DFT results

CHCOH* → CHCO* + H* on Rh(100) / harmonic transition-state theory on RPBE//rev-vdW-DF2 / decadic logarithm of the forward rate coefficient in s⁻¹ at 200 °C 3.3 / decadic logarithm of the forward rate coefficient in s⁻¹ at 300 °C 5.1 / decadic logarithm of the forward rate coefficient in s⁻¹ at 400 °C 6.4 / log10 of the reverse rate coefficient in s⁻¹ per surface site at 300 °C, for unit coverages of the reacting species 4.0 / common logarithm of the reaction probability per molecule striking the surface from the gas at 300 °C 0.0
elementary step SiI2OC(CH3)(CHC(CH3)(O))* → SiI2* + acac* on Ni/Si-terminated NiSi(010), axis setting b < a < c, acac: acetylacetonate / harmonic transition-state theory on optB88-vdW//rev-vdW-DF2 (remark: the same calculation in rev-vdW-DF2 missed its lab check on barriers; the saddle has no imaginary mode on a rigid slab; the barrier may be too low, as DFT didn't follow the whole path) / decadic logarithm of the forward rate coefficient in s⁻¹ at 200 °C 3.8 / decadic logarithm of the forward rate coefficient in s⁻¹ at 300 °C 5.4 / decadic logarithm of the forward rate coefficient in s⁻¹ at 400 °C 6.5 / log10 of the reverse rate coefficient in s⁻¹ per surface site at 300 °C, for unit coverages of the reacting species -0.8
reaction Mo(cyclo[CCHCHCHCHCH])(C6H6)* → Mo(C6H6)* + cyclo[CCHCHCHCHCH]* on Mo/Si-terminated tetragonal MoSi2(110) / harmonic transition-state theory on rev-vdW-DF2 (remark: this method missed its lab check on barriers) / decadic logarithm of the forward rate coefficient in s⁻¹ at 200 °C 4.7 / decadic logarithm of the forward rate coefficient in s⁻¹ at 300 °C 6.1 / decadic logarithm of the forward rate coefficient in s⁻¹ at 400 °C 7.2 / log10 of the reverse rate coefficient in s⁻¹ per surface site at 300 °C, for unit coverages of the reacting species 5.9
Ru(acac)3(ads) → Ru(acac)2(ads) + acac(ads) on CO-precovered Ru(0001) (5.7 CO/nm²), 1.59 nm² cell, acac: acetylacetonate / harmonic transition-state theory on RPBE//rev-vdW-DF2 (remark: the path may rise further; only an estimate, as no saddle converged; may be too fast, as any rise to the separated fragments isn't counted; the reactant is unbound in this method, so this means little) / decadic logarithm of the forward rate coefficient in s⁻¹ at 200 °C -6.9 / decadic logarithm of the forward rate coefficient in s⁻¹ at 300 °C -3.5 / decadic logarithm of the forward rate coefficient in s⁻¹ at 400 °C -1.1
the reaction Ni(iPr-dad)2* → Ni(CH3CH(CH3)NCHCHNC(CH3)CH3)(iPr-dad)* + H* on Ni(111), iPr-dad: 1,4-diisopropyl-1,4-diazabutadiene / harmonic transition-state theory on rev-vdW-DF2 (remark: this method missed its lab check on barriers; the barrier may be far too high, as the path may not begin at the reactant's lowest pose) / decadic logarithm of the forward rate coefficient in s⁻¹ at 200 °C 7.4 / decadic logarithm of the forward rate coefficient in s⁻¹ at 300 °C 8.5 / decadic logarithm of the forward rate coefficient in s⁻¹ at 400 °C 9.3 / common logarithm of the reaction probability per molecule striking the surface from the gas at 300 °C 0.0
the reaction Al(CH3CH(CH2)CH3)2* + RuF5* → Al(CH3CH(CH2)CH3)2F* + RuF4* on Al-terminated RuAl(100) / harmonic transition-state theory on RPBE//rev-vdW-DF2 (remark: a lower minimum lies just before the saddle; only an estimate, as no saddle converged) / log10 k_fwd (s⁻¹ per site, unit coverages) at 200 °C 10.7 / log10 k_fwd (s⁻¹ per site, unit coverages) at 300 °C 11.1 / log10 k_fwd (s⁻¹ per site, unit coverages) at 400 °C 11.4
the reaction Ru(cyclo[CH2CHCHCHCHCH])(CO)3* → Ru(CO)3* + cyclo[CH2CHCHCHCHCH]* on Ru/Si-terminated CsCl-type RuSi(110) / harmonic transition-state theory on r2SCAN+rVV10//rev-vdW-DF2 (remark: the same calculation in rev-vdW-DF2 missed its lab check on barriers; an adsorbate's ring lies on the surface, and has nearly left its metal; only an estimate, as no saddle converged) / decadic logarithm of the forward rate coefficient in s⁻¹ at 200 °C 8.3 / decadic logarithm of the forward rate coefficient in s⁻¹ at 300 °C 9.2 / decadic logarithm of the forward rate coefficient in s⁻¹ at 400 °C 9.8
Cu(dmap)2* to Cu(CH3N(CH3)CH2C(CH3)O)(dmap)* + H* step on Al-terminated θ-CuAl2(001) at a CH3CH(CH2)CH3 precoverage of 2.7 per nm², 1.83 nm² cell, dmap: 1-dimethylamino-2-propoxide / harmonic transition-state theory on rev-vdW-DF2 (remark: this method missed its lab check on clean surfaces' barriers; the surface itself rearranges; the layer rearranges into a higher form than its reference, and a lower one may exist; the search may have missed a lower arrangement of the layer; may be too fast, as any rise to the separated fragments isn't counted) / decadic logarithm of the forward rate coefficient in s⁻¹ at 200 °C 1.2 / decadic logarithm of the forward rate coefficient in s⁻¹ at 300 °C 3.4 / decadic logarithm of the forward rate coefficient in s⁻¹ at 400 °C 4.9
HCOOH* → CHOH* + O* on Ir(100) / harmonic transition-state theory on r2SCAN+rVV10//rev-vdW-DF2 (remark: the same calculation in rev-vdW-DF2 missed its lab check on barriers) / decadic logarithm of the forward rate coefficient in s⁻¹ at 200 °C 6.1 / decadic logarithm of the forward rate coefficient in s⁻¹ at 300 °C 7.1 / decadic logarithm of the forward rate coefficient in s⁻¹ at 400 °C 7.8 / log10 of the reverse rate coefficient in s⁻¹ per surface site at 300 °C, for unit coverages of the reacting species 5.6 / common logarithm of the reaction probability per molecule striking the surface from the gas at 300 °C -0.5
reaction Hf(CH3O)(MeCp)2(CH3)(NH2)* + H* → Hf(CH3O)(MeCp)2(NH2)* + CH4* on Hf/N-terminated HfN(100) / harmonic transition-state theory on rev-vdW-DF2 (remark: this method missed its lab check on barriers; a lower path, on which other bonds change too, may exist; further bonds break past the saddle) / log10 k_fwd (s⁻¹ per site, unit coverages) at 200 °C -7.8 / log10 k_fwd (s⁻¹ per site, unit coverages) at 300 °C -4.1 / log10 k_fwd (s⁻¹ per site, unit coverages) at 400 °C -1.6 / log10 of the reverse rate coefficient in s⁻¹ per surface site at 300 °C, for unit coverages of the reacting species -12.2
reaction ZrHCpCl2* + H* → ZrCpCl2* + H2* on Al-terminated D023-ZrAl3(110) / harmonic transition-state theory on rev-vdW-DF2 (remark: this method missed its lab check on barriers; a lower minimum lies just before the saddle) / log10 k_fwd (s⁻¹ per site, unit coverages) at 200 °C -1.3 / log10 k_fwd (s⁻¹ per site, unit coverages) at 300 °C 1.3 / log10 k_fwd (s⁻¹ per site, unit coverages) at 400 °C 3.2
the reaction CHCCHCHC* → CCHCHC* + CH* on Al-terminated Ni2Al3(10-11) / harmonic transition-state theory on optB88-vdW//rev-vdW-DF2 (remark: the same calculation in rev-vdW-DF2 missed its lab check on barriers) / decadic logarithm of the forward rate coefficient in s⁻¹ at 200 °C -1.4 / decadic logarithm of the forward rate coefficient in s⁻¹ at 300 °C 1.1 / decadic logarithm of the forward rate coefficient in s⁻¹ at 400 °C 2.9 / log10 of the reverse rate coefficient in s⁻¹ per surface site at 300 °C, for unit coverages of the reacting species -4.3
dissociation of adsorbed NH3 into adsorbed NH2 and H on PF3-precovered Mo(110) (3.6 PF3 per nm²), periodic surface cell of 1.12 square nanometres / harmonic transition-state theory on RPBE//rev-vdW-DF2 / decadic logarithm of the forward rate coefficient in s⁻¹ at 200 °C 4.3 / decadic logarithm of the forward rate coefficient in s⁻¹ at 300 °C 5.8 / decadic logarithm of the forward rate coefficient in s⁻¹ at 400 °C 6.8 / log10 of the reverse rate coefficient in s⁻¹ per surface site at 300 °C, for unit coverages of the reacting species -0.8
reaction Rh(CH2CHCH2)(CO)2* → Rh(CO)2* + CH2CHCH2* on Si-terminated MnP-type RhSi(011) (axes b < a < c) precovered with 20.2 Rh per nm², periodic surface cell of 1.58 square nanometres / harmonic transition-state theory on r2SCAN+rVV10//rev-vdW-DF2 (remark: the same calculation in rev-vdW-DF2 missed its lab check on clean surfaces' barriers; an adsorbed state may be short-lived; it may split as it lands; the surface itself rearranges; may be too fast, as any rise to the separated fragments isn't counted) / decadic logarithm of the forward rate coefficient in s⁻¹ at 200 °C 11.5 / decadic logarithm of the forward rate coefficient in s⁻¹ at 300 °C 12.0 / decadic logarithm of the forward rate coefficient in s⁻¹ at 400 °C 12.3
the reaction Ti(CH3CH(CH3)O)4* → Ti(CH3CH(CH3)O)3(CH3C(CH3)O)* + H* on Si-terminated C54-TiSi2(111) precovered with 13.2 H per nm², 1.82 nm² cell / harmonic transition-state theory on optB88-vdW//rev-vdW-DF2 (remark: the same calculation in rev-vdW-DF2 missed its lab check on clean surfaces' barriers; the surface itself rearranges; the layer has a lower arrangement that the search missed; the layer rearranges into a higher form than its reference, and a lower one may exist; the search may have missed a lower arrangement of the layer; may include a further rebuilding of the surface; may be too fast, as any rise to the separated fragments isn't counted) / decadic logarithm of the forward rate coefficient in s⁻¹ at 200 °C -3.7 / decadic logarithm of the forward rate coefficient in s⁻¹ at 300 °C -0.7 / decadic logarithm of the forward rate coefficient in s⁻¹ at 400 °C 1.4
the reaction cyclo[CH2CH2CH2CH2CH]* → cyclo[CH2CH2CH2CHCH]* + H* on Pt(111) / harmonic transition-state theory on optB88-vdW//rev-vdW-DF2 (remark: the same calculation in rev-vdW-DF2 missed its lab check on barriers) / decadic logarithm of the forward rate coefficient in s⁻¹ at 200 °C 7.4 / decadic logarithm of the forward rate coefficient in s⁻¹ at 300 °C 8.4 / decadic logarithm of the forward rate coefficient in s⁻¹ at 400 °C 9.1 / log10 of the reverse rate coefficient in s⁻¹ per surface site at 300 °C, for unit coverages of the reacting species 5.0